Calculated properties

We ran optPBE-vdW on NbW₂C₂N (Amm2) and found that its E_f is -0.49 eV per atom. We ran vdW-DF2 on Se (C2/m) (external pressure of 4 GPa) (remark: doubtful) and found that its mean carrier speed at the Fermi energy is 3.735 10⁵ m/s. When Rb₂TeS₂ (Cmc2₁) is calculated with DFT (PBEsol), the volume is 30.7 Å³ per atom. When Y₃Al (Pm3̄m) is calculated with AM05, the E_f is -0.19 eV per atom. When ordered Sr₀.₅Ca₀.₅Sc₂O₄ (F4̄3m) (+1.5% isotropic strain within the (110) plane) is calculated with DFT (PBEsol), the E_strain is 4.241 meV atom⁻¹ and the direction-averaged in-plane stress σip (positive for tension) is 3.364 GPa. We ran DFT (r2SCAN) on Mo3Sn (P4/mmm) (remark: without LO-TO splitting) and found that its top zone-centre optical mode is 254 1/cm. We ran DD-RSH-CAM on GaCl₂I (C2/m) (external pressure of 4.5 GPa) and found that its calculated energy gap is 5.18 eV. We ran DFT (r2SCAN) on YAg₂GaSi (Cmcm) and found that its electronic density of states near the Fermi level (within about 0.4 eV) is 0.317 states/eV per atom and its ω_max(Γ) of the simulation cell is 379.2 1/cm. When CuTl₃P₂Te₂ (P4̄m2) is calculated with DFT (r2SCAN) (remark: without LO-TO splitting), the top zone-centre optical mode is 271 1/cm. We ran r2SCAN+rVV10 on SrClI (P3m1) and found that its volume is 37.2 Å³ per atom. When Sr₂La₂O₂S₃ (C2/m) is calculated with MACE-MPA-0+D3(BJ) (machine-learned potential), the E_f is -2.71 eV per atom. When SrPtMg₂Si (I4mm) is calculated with DFT (PBEsol), the compression modulus is 64 GPa. When TiV₂Mo₉ (Immm) is calculated with DFT (PBEsol), the calculated energy gap is 0.00 eV. We ran DFT (r2SCAN) on KN₃ (P4/mmm) and found that its calculated energy gap is 4.05 eV. When Mg5HgS2Se2Te2 (P1) is calculated with PET-OMAD-S (machine-learned potential), the compression modulus is 45 GPa. We ran LAK on Al₃BNP₃ (Cm) (remark: doubtful: it includes the strain energy of another functional's geometry) and found that its E_f is -0.49 eV per atom.